First-principles data

## cubic perovskite CaTiO$_{3}$
GGA-PBEsol results
unit cell dimension a: 3.844 Å
density: 3.973 g/cm3
⟨d$_{NN}$⟩: 2.081 Å
average distance from Ca to its 12 nearest neighbors: 2.718 Å
observed: a = 3.897 Å (cubic perovskite, high-temperature phase, above 1634 K); CaTiO3 (Pnma): density 3.98 g/cm³ (298 K)

## ordered Hf$_{0.5}$Zr$_{0.5}$O$_{2}$ (C2/m)
GGA-PBE results
E$_{form}$: -3.4 eV per atom